At the r2SCAN+rVV10 level, the (110) surface of Mg2AuSn [P4/mmm] (11.5 Å film) (remark: doubtful) shows a N(E) within ~0.2 eV of E_F of 0.375 states/eV per atom.
At the SOGGA level, the Ta3W4Cr(110) surface [P4/mmm] (11.1 Å thick film) shows a N(E) within ~0.2 eV of E_F of 0.723 states/eV per atom.
At the r2SCAN+SOC level, the Ba3Sr2Ca(100) surface [Cmmm] (9.9 Å thick film) (remark: doubtful) shows a N(E) within ~0.2 eV of E_F of 1.388 states/eV per atom.
According to r2SCAN, the SrCa5Zn6(010) surface [Cmmm] (7.8 Å thick film) has a N(E) within ~0.2 eV of E_F of 0.806 states/eV per atom.
At the r2SCAN level, the LaIr2PdAl4(10-10) surface [R-3m] (4.9 Å thick film) (remark: doubtful) shows a N(E) within ~0.2 eV of E_F of 0.460 states/eV per atom.
At the PBEsol+SOC level, La2Fe3 [P-3m1] shows a N(E) within ~0.2 eV of E_F of 1.091 states/eV per atom, a largest on-site spin moment of 1.626 Bohr magnetons and a largest single-atom μ_orb (magnitude) of 0.044 Bohr magnetons.
At the HSE06 level, the Ba2Pd6CuP(11-20) surface [R-3m] (6.8 Å thick film) shows a N(E) within ~0.2 eV of E_F of 0.312 states/eV per atom.
At the r2SCAN+SOC level, the MgSc2Au4In(11-20) surface [R-3m] (11.7 Å thick film) shows a N(E) within ~0.2 eV of E_F of 0.489 states/eV per atom.
At the BLYP level, Co5GeSi4 [P4/m] shows a N(E) within ~0.2 eV of E_F of 0.644 states/eV per atom.
At the HSE06 level, Ti2Ni [I4/mcm] shows a N(E) within ~0.2 eV of E_F of 0.804 states/eV per atom.
At the HSE06+D3(BJ) level, a sheet of nickel(II) telluride (NiTe) [R3m] (1L nanosheet) shows a N(E) within ~0.2 eV of E_F of 0.638 states/eV per atom.
At the rev-vdW-DF2 level, CaLaNiCu [Amm2] shows a N(E) within ~0.2 eV of E_F of 0.771 states/eV per atom and an average electron speed at the Fermi level of 3.427 10⁵ m/s.
At the HSE06 level, PdNi3GeSi [P3m1] shows a N(E) within ~0.2 eV of E_F of 0.362 states/eV per atom.
At the PBEsol level, the MoRu(100) surface [C2] (3.5 Å thick film) shows a N(E) within ~0.2 eV of E_F of 1.108 states/eV per atom.
At the v2-sregTM level, Pd6Cu2Ge [C2/m] shows a N(E) within ~0.2 eV of E_F of 0.465 states/eV per atom.
At the HSE06 level, Ca2NiCu [R3m] shows a N(E) within ~0.2 eV of E_F of 0.485 states/eV per atom.
According to HISS, the Co5Si(110) surface [P4/mmm] (7.3 Å thick film) (remark: doubtful: the cells may be in different spin or electronic states, so their differences needn't come from the stated change) has a N(E) within ~0.2 eV of E_F of 0.173 states/eV per atom, a degree of spin polarisation around E_F of 44.48 % and a largest on-site spin moment of 2.317 Bohr magnetons.
At the r2SCAN level, a (110) film of TiNiCuAl (ca. 8 Å thick, outermost aluminum exchanged for iridium) shows a N(E) within ~0.2 eV of E_F of 0.762 states/eV per atom.
According to r2SCAN+SOC, Nb2Te3 [P21/m] has a N(E) within ~0.2 eV of E_F of 0.457 states/eV per atom.
At the LDA level, the Ni4Al(001) surface [I4/m] (5.3 Å thick film) shows a N(E) within ~0.2 eV of E_F of 1.614 states/eV per atom.
According to PBEsol, the K2VBr6(111) surface [Fm-3m] (11.7 Å thick film) has a N(E) within ~0.2 eV of E_F of 0.714 states/eV per atom, a degree of spin polarisation around E_F of 100 % and a largest on-site spin moment of 1.052 Bohr magnetons.
At the HSE06 level, the (100) surface of LaPt3Sb [I4mm] (6.2 Å film) shows a N(E) within ~0.2 eV of E_F of 0.370 states/eV per atom.
At the r2SCAN+D3(BJ) level, a sheet of TaTi2Sn2Se10 [C2/m] (1L nanosheet) (remark: doubtful: the cells may differ in a second way, such as a distortion that only some of them made, so their differences needn't come from the stated change) shows a N(E) within ~0.2 eV of E_F of 0.316 states/eV per atom.
According to vdW-DF3-opt2, a (100) film of YAuCuSi2 (slab thickness of about 10 Å) has a N(E) within ~0.2 eV of E_F of 0.410 states/eV per atom.